hafnium oxide (Pbca) by HSE06 (remark: with a line 89% as strong at 294 cm⁻¹) -> strongest IR peak position in HSE06 357 cm-1
TaMg2La2Sr2SbO12 (P21) by HSE06 (remark: with a line 88% as strong at 279 cm⁻¹) -> strongest IR peak position in HSE06 330 cm-1
Zr2MgO5 (Cmcm) by HSE06 -> strongest IR peak position in HSE06 534 cm-1, maximum IR mode intensity calculated with HSE06 1530 km/mol per formula unit, total IR intensity per unit volume (HSE06) 76.83 km/mol per Å³, fraction of the total IR intensity in the strongest line (HSE06) 19 %, highest zone-centre vibrational wavenumber from HSE06, excluding the LO shift 736 cm-1
ZnMg3O4 (I4/mmm) by HSE06 -> strongest IR peak position in HSE06 371 cm-1, maximum IR mode intensity calculated with HSE06 2895 km/mol per formula unit, total IR intensity per unit volume (HSE06) 65.47 km/mol per Å³, fraction of the total IR intensity in the strongest line (HSE06) 59 %, highest zone-centre vibrational wavenumber from HSE06, excluding the LO shift 538 cm-1